Calculations on the (10-10) facet of wurtzite CdS (3.6 Å thick film) with GGA-PBE yield an average nearest-neighbour interatomic distance of 2.478 angstrom, a geometric slab thickness excluding atomic radii of 1.703 angstrom and a minimum nearest-neighbour distance of 2.478 angstrom.